cubic Nb6AlTe [Pm-3] by r2SCAN -> stiffness coefficient c11 274 GPa, stiffness coefficient c12 121 GPa, stiffness coefficient c44 64.8 GPa
rhombohedral EuNbF6 [R-3m] by r2SCAN -> VBM offset between the two spin channels 6.11 eV, opposite-spin conduction band edge above the CBM 0.81 eV
orthorhombic Sr3Al2As4 [Pnnm] by r²SCAN+rVV10 -> stiffness coefficient c44 50.0 GPa, stiffness coefficient c55 34.6 GPa, stiffness coefficient c66 27.5 GPa
orthorhombic NbMo5 [Cmmm] by r2SCAN -> Vzz(Nb) -0.58 ×10²¹ V/m², Nb-site field-gradient asymmetry parameter 0.30, absolute value of eQV_zz/h at the niobium nucleus 4.49 MHz, maximum niobium nuclear quadrupole resonance (NQR) frequency 0.743 MHz
monoclinic RbEuBeF6 [P2_1/m] by r2SCAN -> Be–F nearest-neighbor distance 1.54 angstrom, Eu–F nearest-neighbor distance 2.30 angstrom, Rb–F nearest-neighbor distance 2.85 angstrom
rhombohedral RbCu2SbBr6 [R-3] by r²SCAN+rVV10 -> rubidium 4p occupation number per atom 6.0, barycentre of the filled part of the Rb 4p band referenced to the valence band edge Ev -10.77 eV, copper 3d occupation number per atom 9.8, barycentre of the filled part of the Cu 3d band referenced to the valence band edge Ev -0.73 eV, antimony 5s occupation number per atom 2.0, barycentre of the filled part of the Sb 5s band referenced to the valence band edge Ev -8.44 eV
monoclinic CuPd2O5 [C2/c] by r2SCAN -> stiffness coefficient c44 37.0 GPa, stiffness coefficient c55 82.3 GPa, stiffness coefficient c66 103 GPa, stiffness coefficient c15 -14.2 GPa, stiffness coefficient c25 -19.0 GPa, stiffness coefficient c35 -29.8 GPa
tetragonal CaRhBi2 [P4/nmm] by r²SCAN+rVV10 -> enthalpy of formation -0.56 eV per atom